Q: What does HSE06 ΔSCF on r²SCAN geometries give for Se on P's site next to interstitial H in zinc-blende InP (space group F-43m) (charge 0, atom: P with 4 In at 2.53 to 2.57 Å, 3.1 Å from the defect) (remark: such values missed their lab check, which had only other elements; one k-point can split like atoms by about 0.3 eV)?
A: The P 2p XPS chemical shift relative to the defect-free host is -0.15 eV.

Task: estimate the r²SCAN ΔSCF result for the Mg–P complex (Mg_{Si}–P_{C}) in 4H-carborundum (4H polytype, charge -1, on the C site with 4 Si at 1.89 Å and the Si site with 4 C at 1.88 to 1.89 Å, atom: P with 3 Si at 2.12 to 2.13 Å and 1 Mg at 2.32 Å, part of the defect) (remark: such values missed their lab check, which had only other elements).
Answer: P 2p core-level binding energy shift relative to substitutional P on the Si site in charge state +1 -4.59 eV, initial-state P 2p binding-energy shift with respect to the P_Si defect with charge +1 -4.53 eV and core-hole screening contribution to the P 2p binding-energy shift with respect to substitutional P_Si with charge +1 -0.06 eV

Q: What does HSE06 ΔSCF on r²SCAN geometries give for a Hf atom occupying a Ga lattice site (Hf_{Ga}) in zincblende gallium(III) phosphide (space group F4̄3m) (charge +1, atom: P with 4 Ga at 2.36 Å, 4.5 Å from the defect) (remark: such values missed their lab check, which had only other elements; one k-point can split like atoms by about 0.3 eV)?
A: The P 2p XPS chemical shift relative to the defect-free host is 0.28 eV.